Calculated properties

At the DFT-r2SCAN level, SrRuF₆ (No. 5) shows a maximum local spin magnetic moment μ_spin within a sphere of 1.16 μ_B.
At the r2SCAN+U level, NiMn₃O₈ (No. 166) shows a maximum local spin magnetic moment μ_spin within a sphere of 2.69 μ_B.
At the r2SCAN+U+rVV10 level, V₂O₃F₃ (No. 8) shows a maximum local spin magnetic moment μ_spin within a sphere of 0.72 μ_B.
At the DFT-r2SCAN level, Co2MnSe4 (Fd-3m) shows a maximum local spin magnetic moment μ_spin within a sphere of 4.03 μ_B.
At the DFT-r2SCAN level, Ba₃PuRe₂N₈ (No. 164) shows a maximum local spin magnetic moment μ_spin within a sphere of 3.56 μ_B.
At the r2SCAN+U+rVV10 level, CuOsBr₆ (No. 12) shows a maximum local spin magnetic moment μ_spin within a sphere of 1.13 μ_B.
According to r2SCAN+U+rVV10, C₅H₁₁MnNO₆ (No. 9) has a maximum local spin magnetic moment μ_spin within a sphere of 4.27 μ_B, an average spin splitting in the highest 1 eV of occupied states of 0.004 eV, a mean spin splitting ⟨ΔE_s⟩ of the empty bands (lowest 1 eV) of 0.020 eV and an energy of the lowest competing magnetic order relative to the lowest altermagnetic order of 1.1 meV per magnetic atom.
According to DFT-r2SCAN, V6CoSn (Pm-3) has a maximum local spin magnetic moment μ_spin within a sphere of 1.34 μ_B.
According to r2SCAN+U, YbCoB5O10 (P21/c) has a maximum local spin magnetic moment μ_spin within a sphere of 2.61 μ_B, an average spin splitting in the highest 1 eV of occupied states of 0.010 eV, a mean spin splitting ⟨ΔE_s⟩ of the empty bands (lowest 1 eV) of 0.004 eV and an energy of the lowest competing magnetic order relative to the lowest altermagnetic order of 0.2 meV per magnetic atom.
At the r2SCAN+U level, La2NiO4 (I4/mmm) shows a maximum local spin magnetic moment μ_spin within a sphere of 1.60 μ_B. In experiments on La2NiO4 (phase not stated), the ordered moment is 1.68 μB (for Ni, neutron diffraction).
According to r2SCAN+U, Cu₃Ti₂Nb₂O₁₂ (No. 12) has a maximum local spin magnetic moment μ_spin within a sphere of 0.69 μ_B.
At the r2SCAN+rVV10 level, Tl₂ScPuSe₄ (No. 10) shows a maximum local spin magnetic moment μ_spin within a sphere of 4.80 μ_B.
According to DFT-r2SCAN, Fe₂Bi₃ (No. 167) has a maximum local spin magnetic moment μ_spin within a sphere of 2.81 μ_B and an energy of the lowest competing magnetic order relative to the lowest altermagnetic order of -176 meV per magnetic atom.
At the r2SCAN+rVV10 level, GdI₃ (No. 12) shows a maximum local spin magnetic moment μ_spin within a sphere of 7.01 μ_B.
According to r2SCAN+rVV10, CsGdHgTe₃ (No. 63) has a maximum local spin magnetic moment μ_spin within a sphere of 7.02 μ_B and an energy of the lowest competing magnetic order relative to the lowest altermagnetic order of -0.9 meV per magnetic atom.
At the DFT-r2SCAN level, MoMnCo (No. 74) shows a maximum local spin magnetic moment μ_spin within a sphere of 2.74 μ_B, an average spin splitting in the highest 1 eV of occupied states of 0.109 eV, a mean spin splitting ⟨ΔE_s⟩ of the empty bands (lowest 1 eV) of 0.15 eV and an energy of the lowest competing magnetic order relative to the lowest altermagnetic order of 115 meV per magnetic atom.
According to DFT-r2SCAN, CrMn₂Pd₉ (No. 123) has a maximum local spin magnetic moment μ_spin within a sphere of 4.23 μ_B.
According to r2SCAN+U+rVV10, Co₅MnO₁₂ (No. 12) has a maximum local spin magnetic moment μ_spin within a sphere of 2.62 μ_B.
According to r2SCAN+U, CuCd₂(PO₄)₂ (No. 2) has a maximum local spin magnetic moment μ_spin within a sphere of 0.72 μ_B.
At the r2SCAN+U level, Zn₂MnO₃ (No. 9) shows a maximum local spin magnetic moment μ_spin within a sphere of 4.01 μ_B, an average spin splitting in the highest 1 eV of occupied states of 0.015 eV, a mean spin splitting ⟨ΔE_s⟩ of the empty bands (lowest 1 eV) of 0.008 eV and an energy of the lowest competing magnetic order relative to the lowest altermagnetic order of 0.6 meV per magnetic atom.
According to DFT-r2SCAN, Sr₂GdRuO₆ (No. 12) has a maximum local spin magnetic moment μ_spin within a sphere of 6.81 μ_B.
At the DFT-r2SCAN level, MnFePd₄ (No. 65) shows a maximum local spin magnetic moment μ_spin within a sphere of 4.03 μ_B.
At the DFT-r2SCAN level, Co₂P (No. 6) shows a maximum local spin magnetic moment μ_spin within a sphere of 1.22 μ_B.
According to r2SCAN+U, NiSn3F9 (Cc) has a maximum local spin magnetic moment μ_spin within a sphere of 1.74 μ_B, an average spin splitting in the highest 1 eV of occupied states of 0.019 eV, a mean spin splitting ⟨ΔE_s⟩ of the empty bands (lowest 1 eV) of 0.018 eV and an energy of the lowest competing magnetic order relative to the lowest altermagnetic order of -0.4 meV per magnetic atom.
According to DFT-r2SCAN, Zr₂FeGe₂ (No. 127) has a maximum local spin magnetic moment μ_spin within a sphere of 2.74 μ_B, an average spin splitting in the highest 1 eV of occupied states of 0.045 eV, a mean spin splitting ⟨ΔE_s⟩ of the empty bands (lowest 1 eV) of 0.063 eV, a largest transport spin polarization of 0.0 % and an energy of the lowest competing magnetic order relative to the lowest altermagnetic order of 34 meV per magnetic atom.
At the r2SCAN+U+rVV10 level, ZnNi₂O₃(O₂) (No. 59) shows a maximum local spin magnetic moment μ_spin within a sphere of 1.38 μ_B and an energy of the lowest competing magnetic order relative to the lowest altermagnetic order of -236 meV per magnetic atom.
According to DFT-r2SCAN, HfCo₂Zn (No. 123) has a maximum local spin magnetic moment μ_spin within a sphere of 1.07 μ_B and an energy of the lowest competing magnetic order relative to the lowest altermagnetic order of -23 meV per magnetic atom.
According to DFT-r2SCAN, LuOsO4 (P-1) has a maximum local spin magnetic moment μ_spin within a sphere of 1.11 μ_B.
According to DFT-r2SCAN, CuCoOS (No. 11) has a maximum local spin magnetic moment μ_spin within a sphere of 2.28 μ_B.
At the DFT-r2SCAN level, Y₅In (No. 123) shows a maximum local spin magnetic moment μ_spin within a sphere of 0.34 μ_B.
At the r2SCAN+rVV10 level, Cs2LiRuI6 (P-3m1) shows a maximum local spin magnetic moment μ_spin within a sphere of 0.82 μ_B.
At the r2SCAN+U level, Ce₄PuO₁₀ (No. 139) shows a maximum local spin magnetic moment μ_spin within a sphere of 3.62 μ_B.